Simulation summary

compound  symmetry  experiment  method  ion-clamped dielectric constant (r²SCAN)
orthorhombic CuCsS4  P212121  -  r²SCAN  4.76
zinc-blende cadmium monosulfide  F-43m  electronic permittivity = 5.27 (zincblende)  r²SCAN  5.50